DFT results

According to r2SCAN, Zn3Rh4P in I4/mmm, #139 has an E_f of -0.52 eV per atom.

According to DSH, C7H8N4S in P2_1, #4 has a calculated min. direct gap of 5.330 eV.

At the HSE06 level, ordered SnSe1.5Te0.5 in R3m, #160 shows a near-Fermi-level density of states (DOS, window half-width ≈ 0.2 eV) of 0.488 states/eV per atom.

According to r2SCAN+D3(BJ), BiAs7Te12 in Pm, #6 has a ρ of 5.979 g/cm³, an average distance from each atom to its closest neighbor of 2.731 Å, a unit-cell edge length a of 10.84 Å, a unit cell dimension b of 4.024 Å, a c-axis lattice parameter of 14.42 Å and a lattice parameter β (conventional cell) of 90.21 degrees.

At the MS2 level, a sheet of GeSeTe (-1% in-plane biaxial strain) (remark: doubtful) shows a work function of 5.04 eV.

According to PET-OMat-S (machine-learned potential), Ni2PtIrW2 in P4mm, #99 has a B_0 of 255 GPa.

According to r2SCAN+D4, MgCd3O4 in Cmmm (P2/m order) has a volume per atom of 12.1 Å3/atom.

According to OFR2, Pt2Pd2Co5 in C2/m has a net magnetization of 1.17 Bohr magnetons per atom.